Simulation summary

Compound	Symmetry	Functional	Vibrational free energy at 50 K [meV per atom]	Vibrational free energy at 100 K [meV per atom]	Vibrational free energy at 200 K [meV per atom]	Vibrational free energy at 298 K [meV per atom]	Vibrational free energy at 600 K [meV per atom]	Vibrational free energy at 1000 K [meV per atom]
orthorhombic copper tetracyanonickelate	Cmcm	r2SCAN+rVV10	104	102	91	74	-13	-179
orthorhombic Cs2SiP2	Ibam	r2SCAN+rVV10	33	27	3	-32	-178	-432
trigonal cadmium hexacyanoruthenate(II)	P-31m	r²SCAN	100	98	87	70	-18	-185
Cs2Ba3Cu2Sb2S10	C2/m	r2SCAN+rVV10	28	22	-2	-37	-187	-445
orthorhombic indium monoselenide	Pnnm	r2SCAN+rVV10	22	16	-11	-49	-209	-481
tetragonal Zn3BeO4	I-42m	r²SCAN	72	71	62	47	-34	-196
orthorhombic BaGa2Te2Se2	Cccm	r2SCAN+rVV10	22	15	-11	-50	-211	-484
cubic rubidium hexachlorostannate	Fm-3m	r2SCAN+rVV10	25	18	-8	-45	-202	-470
cubic Na2Mg2P3O9N	P213	r²SCAN	90	89	82	69	-4	-152
double perovskite La2NiPtO6	-	r2SCAN+U	57	55	44	25	-71	-256
Ba4HfO6	R-3c	r²SCAN	42	38	21	-5	-127	-346
Fe2P-type palladium silicide	-	r²SCAN	33	29	10	-19	-152	-387
RbH3P2O6	P-1	r²SCAN	132	129	119	103	29	-115
half-Heusler TaRuSb	-	r²SCAN	31	28	11	-18	-148	-380
Na5Tm4Si4O16F	I-4	r²SCAN	73	71	62	45	-41	-210
tetragonal SrCaZnN2	I4mm	r²SCAN	49	46	33	10	-99	-301
tetragonal RuSbO4	I41md	r²SCAN	74	73	67	53	-22	-176
In4AsP3	P-43m	r2SCAN+rVV10	35	30	11	-19	-152	-387
tetragonal Ba4BiAsO	I4mm	r2SCAN+rVV10	18	9	-23	-66	-244	-539
orthorhombic SrGaH5	Pnma	r²SCAN	138	136	127	113	46	-88
triclinic CaFe2(P2O7)2	P-1	r2SCAN+U	93	92	84	71	-1	-149
IrPSe	Pca21	r²SCAN	47	45	34	13	-91	-287
tetragonal Mg2ZnWN4	I-42m	r²SCAN	75	74	66	52	-27	-185
orthorhombic Sr3Mo2N6	Imm2	r²SCAN	63	61	49	29	-68	-252
tetragonal KSn2Br5	I4/mcm	r2SCAN+rVV10	14	4	-31	-77	-265	-575
Ca2Ru2O7	Ima2	r²SCAN	64	63	54	37	-50	-222
triclinic Li2CuW2O8	P-1	r²SCAN	73	71	63	48	-34	-196
AgTeF6	Fm-3m	r²SCAN	35	29	8	-24	-164	-407
orthorhombic barium zinc oxysulfide	Cmcm	r²SCAN	38	34	17	-11	-137	-362
rhombohedral Sr3US6	R-3c	r2SCAN+rVV10	31	27	7	-24	-160	-401
rhombohedral Ag6SiF12	R-3	r²SCAN	41	35	15	-16	-149	-383
half-Heusler MnPtSb	-	r²SCAN	25	20	-3	-37	-185	-441